DFT results

Task: estimate the r²SCAN+U result for LuY15Mo16O48 in Cm.
Answer: density 6.41 g/cm³ and energy above competing phases 1 meV/atom

Q: What does r²SCAN+U give for CsCu(SO4)2 in C2/m?
A: The net magnetic moment is 0.0 μB per atom.

Q: What does r²SCAN+rVV10 give for a (212)-oriented surface of TiPt2Cu in P4/mmm?
A: The work function is 4.7 eV.

Task: estimate the DFT (r2SCAN) result for TlBO3 in R-3c.
Answer: volume 12 Å³ per atom

Q: What does r²SCAN+rVV10 give for CaNb4O8 in Cm?
A: The net magnetic moment is 0.0 μB per atom.

Q: What does r²SCAN+rVV10 give for Ag2BeSiS4 in Pc?
A: The formation energy is -0.7 eV per atom.

Q: What does r²SCAN+rVV10 give for a (11-1)-oriented surface of Y6GaTe3Se2 in C2/m?
A: The surface energy is 1.0 J/m².

Task: estimate the DFT (r2SCAN) result for YO in Fm-3m.
Answer: formation energy -3.0 eV per atom

Q: What does r²SCAN+rVV10 give for Sc2(CN2)3 in R-3c?
A: The volume is 13 Å³ per atom.

Q: What does r²SCAN+U give for YTi2O5 in Pmn21?
A: The formation energy is -3.4 eV per atom.

Task: estimate the DFT (r2SCAN) result for monoclinic BaBiO3 in C2/m.
Answer: elongation of the equilibrium shape 1.08, flatness of the equilibrium shape 1.063, share of the equilibrium shape on its main form of face 19 %, mean surface energy of the equilibrium shape 0.65 J/m², formation energy of a 5 nm particle -1.910 eV per atom and sphericity of the equilibrium shape 0.95

Q: What does r²SCAN+rVV10 give for the (010) surface of SrAl2O4 in P21?
A: The surface energy is 1.6 J/m².

Q: What does DFT (r2SCAN) give for a C_i center in beta-Nb2C in P-31m?
A: The binding energy of one added C atom is 1.06 eV, the volume that one added C atom takes up is 2.9 Å³ and the change of the cell's net moment with one C atom added is 0.00 μB.

Q: What does DFT (r2SCAN) give for a (011)-oriented surface of Ag2CdGeTe3Se in P1?
A: The surface energy is 0.3 J/m².

Task: estimate the DFT (r2SCAN) result for a Mg_i center in NiGe64 in R-3m (remark: with the framework broken).
Answer: binding energy of one added Mg atom -1.60 eV

Task: estimate the DFT (r2SCAN) result for Mg3Rh3In in R-3m.
Answer: shear modulus 62 GPa and Young's modulus 158 GPa